Relaxed structures from a DFT study of Ge on Ga's site at the Ga core of the 90° Shockley partial in GaAs (F-43m)

They can include metastable forms and reference structures, such as a clean host or a free molecule. Learned potentials proposed many of the starting structures, and made any amorphous part.

The defect in the dipole's cell (As288Ga287Ge, charge +1), relaxed in r2SCAN:
576
Lattice="19.6274 -19.6999 0.0151 21.968 19.6999 -0.0305 0 0 16.0337" pbc="T T T"
As 20.432 -16.825 0.01
Ga 22.723 -15.996 0.01
As 15.68 -13.53 0.01
As 22.621 -13.539 0.007
Ga 18.002 -12.709 0.011
As 10.981 -10.251 0.021
As 17.969 -10.248 0.007
Ga 20.288 -9.434 0.005
As 20.324 -6.975 0.005
As 27.2 -6.99 -0.001
Ga 22.641 -6.152 0.002
Ga 29.503 -6.203 0.018
Ga 8.596 -6.118 0.016
As 8.502 -3.66 0.016
As 22.764 -3.692 0
As 29.561 -3.746 0.012
Ga 3.808 -2.866 0.014
Ga 18.193 -2.872 0
Ga 25.083 -2.863 -0.007
As 18.539 -0.426 -0.001
Ga 1.102 0.415 0.022
As 35.446 2.827 0.003
As 7.64 2.875 -0.008
As 21.145 2.871 -0.005
Ga 23.477 3.71 -0.007
Ga 37.758 3.712 -0.012
Ga 16.667 3.77 0.016
As 30.603 6.106 0.03
As 16.719 6.196 -0.002
As 23.585 6.164 -0.003
Ga 19.02 6.998 -0.003
Ga 25.916 6.978 0.002
Ga 32.94 6.959 -0.001
As 12.136 9.405 -0.008
As 19.025 9.441 0.001
As 25.949 9.438 -0.002
Ga 14.431 10.206 0.022
Ga 21.324 10.268 -0.006
Ga 28.275 10.262 0.01
As 21.28 12.721 -0.01
As 28.247 12.726 -0.006
Ga 16.687 13.463 -0.01
Ga 23.584 13.544 -0.013
As 23.471 15.999 -0.022
Ga 18.848 16.799 -0.021
As 3.444 -0.416 0.078
Ga 7.903 0.392 0.06
Ga 30.588 3.621 0.085
As 14.403 12.642 0.068
Ga 31.871 -3.017 0.215
Ga 13.893 0.589 0.273
As 32.428 -0.628 0.724
Ga 11.652 0.582 1.297
As 34.722 -0.617 1.742
Ga 12.178 -6.057 1.942
As 12.239 -3.573 1.851
As 28.791 -0.476 1.948
Ga 24.33 0.427 1.932
As 10.977 2.93 1.894
Ga 8.691 7.018 1.944
As 16.983 -16.816 2.011
Ga 19.287 -15.984 2.015
As 19.17 -13.532 2.012
As 26.04 -13.505 1.988
Ga 14.473 -12.743 2.016
Ga 21.474 -12.714 2.009
As 14.467 -10.261 2.009
As 21.438 -10.259 2.007
As 28.302 -10.255 1.988
Ga 30.61 -9.509 2.001
Ga 9.818 -9.39 2.029
Ga 16.801 -9.433 2.014
Ga 23.738 -9.432 2.006
As 30.605 -7.083 2.008
As 16.841 -6.964 2.018
As 23.768 -6.981 2.005
As 9.828 -6.898 2.016
Ga 19.178 -6.154 2.011
Ga 26.071 -6.174 2
As 5.022 -3.671 2.026
As 19.307 -3.693 2.016
As 26.166 -3.717 1.998
Ga 35.104 -3.036 2.008
Ga 21.645 -2.859 2.001
Ga 28.469 -2.933 2.012
Ga 14.684 -2.826 1.978
As 21.975 -0.41 1.984
Ga 17.513 0.404 2.032
Ga 39.269 0.432 1.971
As 4.239 2.871 1.999
As 17.731 2.864 2.006
As 24.638 2.874 1.987
Ga 34.156 3.575 2.008
Ga 20.036 3.703 2.004
Ga 27.012 3.672 1.997
Ga 6.489 3.756 1.961
Ge 13.223 3.817 1.967
As 27.09 6.14 2
As 34.102 6.075 1.995
As 13.271 6.243 1.997
As 20.134 6.157 2.003
Ga 29.438 6.945 2.041
Ga 15.605 6.982 2.01
Ga 22.444 6.991 2.002
As 15.574 9.415 2.025
As 22.474 9.448 2.001
As 29.464 9.432 2.014
Ga 17.871 10.237 2.007
Ga 24.79 10.273 2.001
As 17.828 12.684 2.006
As 24.761 12.733 1.995
Ga 20.115 13.522 1.996
Ga 27.079 13.569 2.001
As 20.002 15.975 1.983
Ga 22.282 16.815 1.98
As 21.955 19.272 1.985
Ga 32.889 -6.303 2.115
Ga 7.342 -2.797 2.063
As 15.223 -0.412 2.056
Ga 4.642 0.421 2.066
As 31.709 2.772 2.138
As 32.853 -3.873 2.239
As 7.027 -0.343 2.204
Ga 31.034 0.398 2.454
As 11.739 -0.368 3.628
Ga 11.181 -2.766 3.91
As 38.073 -0.43 3.914
Ga 27.647 0.406 3.903
Ga 35.691 0.416 3.879
As 9.836 6.243 3.943
As 20.44 -16.824 4.018
Ga 22.731 -15.994 4.021
As 15.677 -13.542 4.015
As 22.617 -13.544 4.014
Ga 17.999 -12.717 4.014
Ga 24.905 -12.72 4.009
As 10.982 -10.261 4.026
As 17.971 -10.258 4.013
As 24.862 -10.275 4.008
Ga 27.155 -9.476 3.999
Ga 13.305 -9.389 4.005
Ga 20.29 -9.44 4.011
As 20.327 -6.983 4.01
As 27.157 -7.044 4.005
As 13.324 -6.899 3.983
Ga 29.465 -6.336 4.011
Ga 22.64 -6.154 4.007
Ga 15.681 -6.113 4.021
Ga 8.672 -6.006 4.027
As 29.459 -3.921 4.001
As 36.235 -3.769 4.031
As 22.76 -3.698 4.003
As 15.78 -3.645 4.031
As 8.694 -3.497 4.03
Ga 3.783 -2.878 4.019
Ga 18.163 -2.853 4.017
Ga 25.074 -2.875 3.998
As 3.44 -0.423 4.018
As 25.348 -0.422 3.973
Ga 1.123 0.421 3.995
Ga 14.039 0.358 4.028
Ga 20.879 0.42 4.022
As 28.15 2.829 4.025
As 14.294 2.867 3.959
As 21.159 2.872 4.005
As 35.416 2.858 3.996
As 7.584 2.994 3.982
Ga 16.608 3.704 3.991
Ga 23.492 3.706 3.996
Ga 37.755 3.7 3.978
Ga 9.857 3.821 3.954
As 16.691 6.149 4.019
As 23.599 6.166 4.001
Ga 32.942 6.946 4.008
Ga 12.122 7.012 4.027
Ga 18.996 6.969 4.007
Ga 25.93 6.99 4.002
As 12.133 9.437 4.002
As 19.013 9.418 4.008
As 25.971 9.459 4.001
Ga 14.44 10.195 4.041
Ga 21.313 10.254 4.005
Ga 28.302 10.301 4.01
As 21.271 12.708 4
As 28.306 12.785 3.999
Ga 16.688 13.481 4.019
Ga 23.573 13.533 3.996
As 23.454 15.986 3.987
Ga 18.85 16.818 3.98
As 18.529 -0.409 4.076
Ga 30.571 3.613 4.133
As 30.597 6.099 4.073
As 14.421 12.622 4.078
Ga 31.668 -3.045 4.243
Ga 8.062 0.6 4.29
As 31.153 -0.64 4.771
Ga 10.297 0.589 5.332
As 28.851 -0.624 5.762
As 34.776 -0.481 5.927
Ga 39.248 0.42 5.928
As 10.938 2.913 5.914
As 16.96 -16.824 6.016
Ga 19.273 -15.996 6.02
As 19.16 -13.54 6.022
As 26.041 -13.506 6.024
Ga 14.51 -12.701 6.019
Ga 21.467 -12.722 6.02
As 21.43 -10.267 6.018
As 28.306 -10.258 6.002
As 14.485 -10.233 6.006
Ga 30.609 -9.489 6.029
Ga 9.818 -9.393 6.03
Ga 16.816 -9.423 6.016
Ga 23.73 -9.443 6.011
As 30.604 -7.06 6.036
As 16.854 -6.963 6.01
As 23.754 -6.994 6.013
As 9.828 -6.902 6.029
Ga 19.188 -6.153 6.013
Ga 26.057 -6.203 6.011
Ga 12.174 -6.054 6.006
As 26.126 -3.757 6.011
As 4.997 -3.7 6.014
As 19.317 -3.697 6.009
As 12.226 -3.564 6.003
Ga 28.425 -3.028 5.986
Ga 21.653 -2.864 6.009
Ga 35.078 -2.944 6.018
Ga 7.303 -2.814 6.015
As 21.99 -0.417 6.018
Ga 24.308 0.439 5.998
As 4.239 2.877 6.01
As 17.689 2.865 6.009
As 24.621 2.883 6.009
Ga 13.212 3.73 5.983
Ga 20.013 3.691 6.001
Ga 26.978 3.7 6.002
Ga 34.236 3.692 6.038
Ga 6.504 3.754 6.017
As 20.126 6.148 6.01
As 13.262 6.169 5.999
As 27.079 6.16 6.014
As 34.155 6.154 6.011
Ga 8.699 7.007 5.973
Ga 15.561 6.967 6.025
Ga 22.439 6.979 6.005
Ga 29.423 6.974 6.049
As 15.576 9.405 6.041
As 22.47 9.436 6.006
As 29.458 9.451 6.023
Ga 17.872 10.224 6.013
Ga 24.786 10.258 6.005
As 17.839 12.668 6.01
As 24.751 12.716 5.999
Ga 20.117 13.531 6.002
Ga 27.067 13.546 5.997
As 20.004 15.988 5.989
Ga 22.287 16.826 5.99
As 21.973 19.285 5.965
Ga 32.898 -6.292 6.093
Ga 14.636 -2.78 6.051
As 6.745 -0.404 6.096
Ga 4.465 0.413 6.055
Ga 17.327 0.418 6.067
As 32.866 -3.859 6.172
As 14.928 -0.32 6.19
As 31.909 2.825 6.152
Ga 32.55 0.443 6.46
As 10.194 -0.393 7.638
Ga 10.812 -2.781 7.912
As 25.507 -0.421 7.939
Ga 27.9 0.418 7.898
Ga 35.929 0.391 7.882
Ga 9.867 3.772 7.933
As 20.434 -16.825 8.026
Ga 22.725 -15.996 8.025
As 15.68 -13.53 8.027
As 22.622 -13.539 8.024
Ga 18.002 -12.708 8.028
Ga 24.902 -12.68 8.017
As 10.981 -10.251 8.038
As 17.969 -10.248 8.025
As 24.877 -10.237 8.016
Ga 13.315 -9.415 8.014
Ga 20.289 -9.433 8.023
Ga 27.179 -9.436 8.006
As 20.324 -6.974 8.023
As 27.2 -6.99 8.016
As 13.354 -6.941 7.989
Ga 22.641 -6.152 8.02
Ga 29.504 -6.205 8.034
Ga 8.595 -6.118 8.034
Ga 15.702 -6.136 8.015
As 36.227 -3.794 8.005
As 8.501 -3.661 8.034
As 15.828 -3.677 8.009
As 22.764 -3.691 8.018
As 29.562 -3.747 8.028
Ga 3.808 -2.866 8.031
Ga 18.19 -2.867 8.016
Ga 25.083 -2.863 8.01
As 18.532 -0.421 8.015
As 38.225 -0.436 7.966
Ga 1.103 0.416 8.038
Ga 20.854 0.423 7.999
As 35.446 2.827 8.02
As 7.629 2.876 8
As 21.138 2.872 8.011
As 28.185 2.857 7.984
As 14.363 2.998 8.002
Ga 23.471 3.71 8.009
Ga 37.759 3.712 8.005
Ga 16.643 3.756 8.017
As 30.603 6.106 8.048
As 9.839 6.204 7.963
As 16.715 6.188 8.024
As 23.584 6.164 8.015
Ga 12.132 6.984 8
Ga 19.01 6.996 8.016
Ga 25.914 6.978 8.019
Ga 32.94 6.96 8.017
As 12.134 9.412 8.004
As 19.026 9.44 8.02
As 25.948 9.438 8.015
Ga 14.429 10.208 8.045
Ga 21.323 10.267 8.011
Ga 28.274 10.261 8.027
As 21.281 12.721 8.007
As 28.246 12.725 8.011
Ga 16.688 13.465 8.008
Ga 23.584 13.545 8.004
As 23.472 15.999 7.995
Ga 18.848 16.8 7.997
As 3.445 -0.415 8.095
Ga 7.904 0.395 8.075
Ga 30.587 3.621 8.103
As 14.404 12.645 8.085
Ga 31.871 -3.017 8.232
Ga 13.882 0.617 8.285
As 32.428 -0.627 8.741
Ga 11.639 0.604 9.318
As 34.722 -0.616 9.758
As 12.239 -3.569 9.867
Ga 24.326 0.428 9.949
As 10.971 2.927 9.912
As 16.985 -16.815 10.028
Ga 19.291 -15.984 10.032
As 19.171 -13.532 10.029
As 26.043 -13.507 10.005
Ga 14.473 -12.742 10.033
Ga 21.475 -12.714 10.026
As 14.467 -10.259 10.026
As 21.439 -10.259 10.024
As 28.304 -10.258 10.005
Ga 30.612 -9.507 10.018
Ga 9.818 -9.389 10.046
Ga 16.801 -9.429 10.031
Ga 23.74 -9.433 10.023
As 30.605 -7.082 10.025
As 16.839 -6.959 10.035
As 23.769 -6.981 10.022
As 9.828 -6.897 10.033
Ga 19.176 -6.15 10.028
Ga 26.072 -6.174 10.018
Ga 12.177 -6.052 9.96
As 5.023 -3.67 10.043
As 19.304 -3.689 10.033
As 26.166 -3.718 10.014
Ga 35.105 -3.035 10.025
Ga 21.642 -2.856 10.018
Ga 28.47 -2.936 10.029
Ga 14.68 -2.809 9.995
As 28.791 -0.478 9.965
As 21.971 -0.408 10
Ga 17.5 0.412 10.047
Ga 39.271 0.432 9.988
As 4.237 2.87 10.016
As 17.716 2.869 10.02
As 24.633 2.875 10.004
Ga 34.157 3.576 10.025
Ga 20.02 3.701 10.02
Ga 27.008 3.671 10.014
Ga 6.488 3.753 9.977
Ga 13.209 3.821 9.984
As 27.089 6.14 10.017
As 34.102 6.076 10.012
As 13.274 6.238 10.017
As 20.131 6.155 10.019
Ga 8.698 7.012 9.961
Ga 15.576 6.989 10.026
Ga 22.439 6.99 10.019
As 15.583 9.422 10.042
As 22.473 9.447 10.018
As 29.463 9.432 10.031
Ga 17.873 10.244 10.024
Ga 24.789 10.273 10.018
As 17.832 12.689 10.023
As 24.761 12.733 10.012
Ga 20.117 13.526 10.013
Ga 27.079 13.569 10.018
As 20.004 15.978 10
Ga 22.284 16.817 9.997
As 21.957 19.274 10.002
Ga 32.889 -6.302 10.132
Ga 7.343 -2.795 10.08
As 15.21 -0.397 10.073
Ga 4.644 0.422 10.082
Ga 29.438 6.945 10.058
As 7.028 -0.341 10.219
As 31.709 2.772 10.155
As 32.853 -3.872 10.256
Ga 31.034 0.397 10.47
As 11.754 -0.365 11.647
Ga 11.186 -2.756 11.928
As 38.074 -0.429 11.931
Ga 27.646 0.405 11.919
Ga 35.691 0.416 11.896
Ga 9.852 3.802 11.933
As 20.443 -16.823 12.036
Ga 22.735 -15.995 12.04
As 15.677 -13.542 12.031
As 22.618 -13.545 12.031
Ga 18 -12.717 12.031
Ga 24.906 -12.722 12.023
As 10.982 -10.261 12.043
As 17.971 -10.257 12.029
As 24.864 -10.276 12.025
Ga 27.157 -9.477 12.013
Ga 13.305 -9.387 12.022
Ga 20.29 -9.44 12.027
As 20.327 -6.982 12.026
As 27.157 -7.045 12.022
As 13.323 -6.897 11.999
Ga 29.466 -6.337 12.029
Ga 22.64 -6.153 12.023
Ga 15.679 -6.106 12.038
Ga 8.673 -6.003 12.044
As 29.46 -3.922 12.019
As 36.236 -3.768 12.048
As 22.76 -3.698 12.018
As 15.776 -3.637 12.048
As 8.697 -3.495 12.047
Ga 3.783 -2.877 12.035
Ga 25.074 -2.875 12.014
Ga 18.16 -2.848 12.035
As 3.442 -0.422 12.036
As 25.347 -0.422 11.989
Ga 1.125 0.421 12.012
Ga 20.873 0.422 12.039
As 28.149 2.828 12.04
As 14.289 2.868 11.976
As 21.149 2.873 12.022
As 35.417 2.858 12.013
As 7.573 2.996 12.006
Ga 16.582 3.688 12.016
Ga 23.484 3.705 12.014
Ga 37.756 3.701 11.995
As 16.685 6.141 12.025
As 9.844 6.232 11.956
As 23.597 6.166 12.017
Ga 32.942 6.946 12.025
Ga 12.131 7.021 12.009
Ga 18.986 6.966 12.021
Ga 25.929 6.989 12.018
As 12.129 9.444 12.025
As 19.013 9.416 12.023
As 25.971 9.459 12.017
Ga 21.311 10.253 12.021
Ga 28.302 10.302 12.027
As 21.272 12.708 12.017
As 28.306 12.786 12.016
Ga 16.688 13.483 12.035
Ga 23.573 13.533 12.013
As 23.454 15.987 12.003
Ga 18.85 16.819 11.997
As 18.523 -0.404 12.091
Ga 14.049 0.393 12.058
Ga 30.57 3.613 12.149
As 30.597 6.099 12.09
Ga 14.438 10.197 12.052
As 14.422 12.624 12.095
Ga 31.668 -3.045 12.26
Ga 8.062 0.606 12.304
As 31.153 -0.64 12.788
Ga 10.301 0.589 13.337
As 28.85 -0.624 13.778
As 34.775 -0.481 13.944
Ga 39.248 0.42 13.945
As 10.937 2.916 13.915
As 16.96 -16.824 14.033
Ga 19.273 -15.996 14.037
As 19.16 -13.54 14.038
As 26.041 -13.505 14.042
Ga 14.509 -12.701 14.035
Ga 21.468 -12.723 14.037
As 21.43 -10.267 14.034
As 28.306 -10.259 14.018
As 14.485 -10.233 14.022
Ga 30.608 -9.489 14.046
Ga 9.818 -9.393 14.047
Ga 16.816 -9.423 14.031
Ga 23.73 -9.443 14.026
As 16.854 -6.963 14.025
As 23.754 -6.994 14.029
As 9.828 -6.902 14.045
Ga 19.188 -6.152 14.029
Ga 26.057 -6.203 14.027
Ga 12.174 -6.055 14.024
As 26.126 -3.757 14.027
As 4.998 -3.7 14.032
As 19.317 -3.696 14.024
As 12.225 -3.564 14.022
Ga 28.425 -3.028 14.002
Ga 21.653 -2.864 14.025
Ga 35.077 -2.944 14.035
Ga 7.304 -2.814 14.03
As 21.989 -0.417 14.033
Ga 24.308 0.439 14.014
As 4.24 2.876 14.034
As 17.685 2.866 14.033
As 24.621 2.883 14.024
Ga 13.21 3.729 13.968
Ga 20.011 3.691 14.026
Ga 26.978 3.7 14.018
Ga 6.505 3.755 14.038
As 20.126 6.148 14.024
As 13.263 6.169 13.997
As 27.079 6.16 14.03
As 34.155 6.154 14.028
Ga 8.699 7.005 13.97
Ga 15.561 6.967 14.025
Ga 22.439 6.979 14.021
As 22.47 9.436 14.023
As 29.458 9.451 14.039
Ga 17.872 10.224 14.026
Ga 24.786 10.258 14.021
As 17.839 12.668 14.026
As 24.751 12.717 14.016
Ga 20.117 13.53 14.018
Ga 27.067 13.546 14.014
As 20.004 15.988 14.006
Ga 22.287 16.826 14.006
As 21.973 19.285 13.982
As 30.604 -7.06 14.057
Ga 32.898 -6.292 14.109
Ga 14.635 -2.784 14.077
As 6.748 -0.403 14.113
Ga 4.467 0.413 14.074
Ga 17.33 0.418 14.089
Ga 34.236 3.692 14.054
Ga 29.423 6.974 14.065
As 15.576 9.404 14.053
As 32.866 -3.859 14.19
As 14.933 -0.326 14.209
As 31.909 2.824 14.168
Ga 32.55 0.442 14.477
As 10.195 -0.387 15.653
Ga 10.813 -2.781 15.931
Ga 27.9 0.418 15.914
Ga 35.929 0.391 15.899
Ga 9.873 3.785 15.917
Ga 24.901 -12.677 16.032
As 24.876 -10.235 16.033
Ga 13.315 -9.417 16.031
Ga 27.177 -9.436 16.02
As 13.355 -6.943 16.006
Ga 15.703 -6.143 16.033
As 36.226 -3.796 16.022
As 15.833 -3.686 16.027
As 25.508 -0.421 15.955
As 38.224 -0.437 15.982
Ga 20.86 0.421 16.017
As 28.186 2.857 15.999
As 14.368 2.99 16.02
As 9.83 6.21 15.977
Ga 12.122 6.977 15.981
